Compound	Symmetry	Theory	Result
Mg-Ag-Zn compound Mg₆Ag₂Zn	No. 71	r2SCAN	interband imaginary permittivity ε″ at 3 eV 4.2; interband imaginary permittivity ε″ at 5 eV 1.0
Ba-Bi compound Ba₃Bi₄	No. 63	r2SCAN+rVV10	interband imaginary permittivity ε″ at 3 eV 11; interband imaginary permittivity ε″ at 5 eV 6.3
Cr-Rh compound CrRh	No. 65	r2SCAN	interband imaginary permittivity ε″ at 0.5 eV 88; interband imaginary permittivity ε″ at 0.75 eV 58; interband imaginary permittivity ε″ at 1 eV 54; interband imaginary permittivity ε″ at 1.25 eV 47; interband imaginary permittivity ε″ at 1.5 eV 38; interband imaginary permittivity ε″ at 2 eV 28
Mg-Pt-Zn compound Mg₄Pt₃Zn	No. 139	r2SCAN	interband imaginary permittivity ε″ at 0.5 eV 98; interband imaginary permittivity ε″ at 0.75 eV 88; interband imaginary permittivity ε″ at 1 eV 42; interband imaginary permittivity ε″ at 1.25 eV 24; interband imaginary permittivity ε″ at 1.5 eV 18; interband imaginary permittivity ε″ at 2 eV 12
Pt-Au-Al compound Pt₂AuAl	No. 123	r2SCAN	interband imaginary permittivity ε″ at 0.5 eV 4.7; interband imaginary permittivity ε″ at 0.75 eV 16; interband imaginary permittivity ε″ at 1 eV 28; interband imaginary permittivity ε″ at 1.25 eV 47; interband imaginary permittivity ε″ at 1.5 eV 49; interband imaginary permittivity ε″ at 2 eV 35
barium palladium copper antimonide (BaPd₄CuSb₂)	No. 166	r2SCAN	interband imaginary permittivity ε″ at 0.5 eV 51; interband imaginary permittivity ε″ at 0.75 eV 38; interband imaginary permittivity ε″ at 1 eV 22; interband imaginary permittivity ε″ at 1.25 eV 15; interband imaginary permittivity ε″ at 1.5 eV 11; interband imaginary permittivity ε″ at 2 eV 15
calcium rhodium platinum silicide (Ca₂RhPt₃Si₄)	No. 115	r2SCAN	interband imaginary permittivity ε″ at 3 eV 7.3; interband imaginary permittivity ε″ at 5 eV 6.0
Y2Pd4Ga3Sn	P-4m2	r2SCAN	interband imaginary permittivity ε″ at 0.5 eV 73; interband imaginary permittivity ε″ at 0.75 eV 50; interband imaginary permittivity ε″ at 1 eV 38; interband imaginary permittivity ε″ at 1.25 eV 27; interband imaginary permittivity ε″ at 1.5 eV 20; interband imaginary permittivity ε″ at 2 eV 12
magnesium titanium cobalt boride (Mg₂TiCo₅B₂)	No. 127	r2SCAN	interband imaginary permittivity ε″ at 3 eV 14; interband imaginary permittivity ε″ at 5 eV 8.6
Y2HfRh2	P4/mbm	r2SCAN	interband imaginary permittivity ε″ at 0.5 eV 71; interband imaginary permittivity ε″ at 0.75 eV 51; interband imaginary permittivity ε″ at 1 eV 42; interband imaginary permittivity ε″ at 1.25 eV 36; interband imaginary permittivity ε″ at 1.5 eV 25; interband imaginary permittivity ε″ at 2 eV 18
Ag-Au-Sn compound AgAu₂Sn₆	No. 12	r2SCAN	interband imaginary permittivity ε″ at 0.5 eV 83; interband imaginary permittivity ε″ at 0.75 eV 68; interband imaginary permittivity ε″ at 1 eV 70; interband imaginary permittivity ε″ at 1.25 eV 50; interband imaginary permittivity ε″ at 1.5 eV 45; interband imaginary permittivity ε″ at 2 eV 34
Nb-V-Mn compound NbVMn₂	No. 123	r2SCAN	interband imaginary permittivity ε″ at 3 eV 24; interband imaginary permittivity ε″ at 5 eV 11
Sr2CaGeN	P4/mmm	r2SCAN+rVV10	interband imaginary permittivity ε″ at 3 eV 6.5; interband imaginary permittivity ε″ at 5 eV 4.0
Fe5Ni2	I4/mmm	r2SCAN	interband imaginary permittivity ε″ at 3 eV 15; interband imaginary permittivity ε″ at 5 eV 6.1
Sc-Ti-Ir compound ScTi₅Ir₆	No. 71	r2SCAN	interband imaginary permittivity ε″ at 3 eV 23; interband imaginary permittivity ε″ at 5 eV 14
cerium nitride (CeN)	No. 225	r2SCAN	interband imaginary permittivity ε″ at 3 eV 6.3; interband imaginary permittivity ε″ at 5 eV 5.3